Calculations on a molybdenum interstitial defect (Moᵢ) in corundum (Al₂O₃) (spin state with total moment 1 μB for defect charge -1 and 0 μB for defect charge -2) with r²SCAN (remark: one charge is never the lowest (negative U); such values missed their lab check) yield a relaxation energy (charge -1, from the geometry of charge -2) of 1.08 eV, a Huang Rhys factor (charge -1, from the geometry of charge -2) of 15, an effective phonon energy (charge -1, along the -1/-2 configuration coordinate) of 59 meV, a relaxation energy (charge -2, from the geometry of charge -1) of 1.06 eV, a Huang Rhys factor (charge -2, from the geometry of charge -1) of 15 and an effective phonon energy (charge -2, along the -1/-2 configuration coordinate) of 58 meV.